crystal & case & theory & remark & intrinsic-atomic-orbital (IAO) charge of Hf (ground state) [e] \\
\hline
a-HfO2/a-SiO2 stack & Hf atom (bonded to 6 O at 1.92 to 2.63 Å; 1.7 Å into the amorphous HfO2 from the interface) in a stack & HSE06 & one small model of the interface & 1.60 \\